compound; system; functional; remark; log10 of the W(110)/Si3N4 uptake rate ratio at 150 °C; log10 of the W(110)/Si3N4 uptake rate ratio at 250 °C; log10 of the W(110)/Si3N4 uptake rate ratio at 350 °C
bare W(110) vs. amorphous Si3N4 (4.3 nm⁻² NH2, 4.3 nm⁻² NH); "initial uptake of HfCl4 after the inhibitor isopropanol (100 Pa; a layer with a one-molecule gap in each cell wherever it stays), precursor at 10 Pa"; transition-state theory on rev-vdW-DF2//r2SCAN+rVV10 (no better than guessing on published processes); "this method missed its lab check on sticking probabilities; first steps on ideal surfaces, not a film's selectivity; one patch of a glass that a learned potential made; the slab has a lower form; this approach missed its lab check on selectivity; uptake on Si3N4 is rough; uptake on W(110) is rough"; 0.0; 0.0; -0.6